Computed values

* ZrTaSi in P4/nmm, (100) surface, 3.8 Å film: HISS E_vac − E_F 3.70 eV
* AlGa2Ca4 (10-11) surface in R-3m, 8.7 Å thick film: WC N(E) within ~0.2 eV of E_F 1.170 states/eV per atom